vdW-DF2 predicts that Ga2Al2N3P (P3m1) (+1.6% biaxial strain in the (0001) plane, other dimensions held) has a calculated bandgap of 0.00 eV.